r2SCAN+rVV10, without spin-orbit coupling, averaged at 300 K, over all directions run on tetragonal Al₂HgMg₄Te₈ in I4̄m2, no. 119 finished: average effective mass of holes = 1.77 m0